Computed values

BiAuS<sub>2</sub> (P1, #1); r²SCAN+rVV10 shifted to the HSE06 gap; index of refraction at 38° to the a-axis for a wavelength of 589 nm: 3.97; principal refractive index at 589 nm (49° from b): 4.03; index of refraction at 589 nm for light polarized 50° from the c-axis: 4.17
GdNpO<sub>4</sub> (P4/mmm, #123); r²SCAN+U; formation energy relative to the convex hull: 7 meV per atom; mass density: 9.86 g/cm3
SrPbS2 (P4/mmm); r²SCAN shifted to the HSE06 gap + SOC; ordinary index n<sub>o</sub> at 589 nm (E ⊥ c): 3.54; refractive index at 589 nm for light polarized along c: 3.64
calcium rhodium hafnium oxide Ca2RhHfO6 (P21/c); DFT (r2SCAN); theoretical band gap of the insulating spin channel: 2.12 eV
MgSnSiO5 (C2/c); r²SCAN shifted to the HSE06 gap; photon energy hν at the 1 per micron onset of direct absorption: 5.26 eV; theoretical optical absorption onset relative to E<sub>g</sub>: 0.42 eV; photon energy hν at the 10 per micron onset of direct absorption: 6.49 eV; coefficient of direct absorption for 589 nm light: 0.00 per μm; photovoltaic efficiency limit of a 0.5 μm film from direct optical transitions: 0.0 %
FeRhPd<sub>2</sub> (Pmmn, #59); DFT (r2SCAN); average Fe Bader charge: 0.79 e; average Rh Bader charge: -0.20 e; average Pd Bader charge: -0.29 e
FeRh<sub>2</sub>B (Pnma, #62); DFT (r2SCAN); Rh–B nearest-neighbor distance: 2.16 Å; Fe–B nearest-neighbor distance: 2.36 Å
Sc3Pd12Sb (P4/mmm); DFT (r2SCAN); absorptive part of the interband relative permittivity at 3 eV: 14; absorptive part of the interband relative permittivity at 5 eV: 7.4
Y<sub>2</sub>Cr<sub>2</sub>Ge<sub>2</sub>C (C2/m, #12); DFT (r2SCAN); average Y Bader charge: 1.72 e; average Cr Bader charge: 0.59 e; average Ge Bader charge: -1.40 e; average C Bader charge: -1.83 e
Rh<sub>2</sub>SiBi (Pmc2<sub>1</sub>, #26); DFT (r2SCAN); CIELAB lightness L*: 77; colour parameter a*: 0.00; b*: 2; CIELAB chroma: 2
Na<sub>3</sub>Yb<sub>2</sub>CrO<sub>6</sub> (C2/m, #12); r²SCAN+U; electron density-of-states effective mass: 15 m0; N<sub>c</sub> at 300 K: 1.4e+21 per cm³; gap to the next-higher conduction band in the same spin channel: 0.08 eV; hole mass: 9.1 m0; density-of-states mass m<sub>d</sub>* for holes: 17 m0; N<sub>v</sub> at 300 K: 1.7e+21 per cm³
Hf<sub>6</sub>MoIr<sub>5</sub> (Cmmm, #65); DFT (r2SCAN); absorptive part of the interband relative permittivity at 3 eV: 16; absorptive part of the interband relative permittivity at 5 eV: 13
Pb<sub>3</sub>Ti<sub>2</sub>O<sub>7</sub> (I4/mmm, #139); DFT (r2SCAN); m<sub>n</sub>* parallel to the (001) plane: 0.50 m0
Ca<sub>2</sub>CuGeSi<sub>2</sub> (Fmmm, #69); DFT (r2SCAN); average atomic basin volume of calcium from Bader analysis: 14.2 Å3; average atomic basin volume of copper from Bader analysis: 19.8 Å3; average atomic basin volume of germanium from Bader analysis: 27.2 Å3; average atomic basin volume of silicon from Bader analysis: 24.1 Å3
Sc<sub>2</sub>Rh<sub>5</sub>SiB<sub>2</sub> (P4/mbm, #127); DFT (r2SCAN); atomic volume: 12.9 Å3/atom
LiAgBa<sub>2</sub>Br<sub>6</sub> (P2<sub>1</sub>/c, #14); r²SCAN+rVV10; m<sub>h</sub>* (4° from c*): 1.7 m0; b-axis hole effective mass: 6.9 m0; m* of holes at 4° from the a-axis: 8.9 m0
RbGdP<sub>2</sub>S<sub>6</sub> (P-1, #2); r²SCAN+rVV10; net magnetization: 0.70 Bohr magnetons per atom
ZrPt<sub>2</sub>Cu (P4/mmm, #123); DFT (r2SCAN); CIELAB lightness L*: 78; colour parameter a*: -4; b*: 4; CIELAB chroma: 6
Sr<sub>2</sub>OClF (C2/m, #12); DFT (r2SCAN); electron density-of-states effective mass: 0.49 m0; N<sub>c</sub> at 300 K: 8.7e+18 per cm³; energy separation between the two lowest conduction bands: 1.72 eV; hole mass: 8.4 m0; density-of-states mass m<sub>d</sub>* for holes: 13 m0; N<sub>v</sub> at 300 K: 1.1e+21 per cm³
SrAl<sub>2</sub>(SeO<sub>3</sub>)<sub>4</sub> (P-1, #2); DFT (r2SCAN); E<sub>f</sub>: -1.81 eV atom⁻¹
CaYZnAl (F-43m, #216); DFT (r2SCAN); Ca-3d N(E<sub>F</sub>) per eV per Ca atom: 0.48; Y-4d N(E<sub>F</sub>) per eV per Y atom: 0.64; Zn-3d N(E<sub>F</sub>) per eV per Zn atom: 0.007; Al-3p N(E<sub>F</sub>) per eV per Al atom: 0.22
HfZrP<sub>2</sub> (P-3m1, #164); DFT (r2SCAN); compression modulus: 147 GPa
Ba<sub>2</sub>CoO<sub>4</sub> (Cmcm, #63); r²SCAN+U; occupation n_5p per Ba atom: 5.9; occupied Ba 5p band centre relative to the VBM: -11.06 eV; occupation n_3d per Co atom: 6.7; occupied Co 3d band centre relative to the VBM: -4.89 eV; occupation n_2p per O atom: 5.2; occupied O 2p band centre relative to the VBM: -1.86 eV
Ca2HgCl6 (C2/m); r²SCAN+rVV10 shifted to the HSE06 gap; photon energy hν at the 1 per micron onset of direct absorption: 4.14 eV; theoretical optical absorption onset relative to E<sub>g</sub>: 0.37 eV; photon energy hν at the 10 per micron onset of direct absorption: 4.64 eV; coefficient of direct absorption for 589 nm light: 0.00 per μm; photovoltaic efficiency limit of a 0.5 μm film from direct optical transitions: 0.0 %